Computed values

With DD-PBE0 on HSE06 geometries, we obtain for Tc at the Ga position in monoclinic InGaZnO4 [P2/m] (Ga and Zn ordered in rows, charge +2, spin 1, about Cs symmetry, nucleus: Tc with 5 O at 1.78 to 2.10 Å, part of the defect and with the most spin) (remark: not checked against measurements) a quadrupole coupling eQVzz/h of ⁹⁹Tc of 60.4 MHz.

Calculations on the elementary step cyclo[CH(SiCl)CHCHCHCH]_ads → cyclo[CH(Si)CHCHCHCH]_ads + Cl_ads at the Si-terminated NiSi2(111) surface with harmonic transition-state theory on r2SCAN+rVV10//rev-vdW-DF2 (remark: the same calculation in rev-vdW-DF2 missed its lab check on barriers) yield a log10 of the forward rate constant in s⁻¹ at 200 °C of 5.8, a log10 of the forward rate constant in s⁻¹ at 300 °C of 7.0, a log10 of the forward rate constant in s⁻¹ at 400 °C of 7.8 and a log10 k_b (s⁻¹ per site, unit coverages) at 300 °C of 6.1.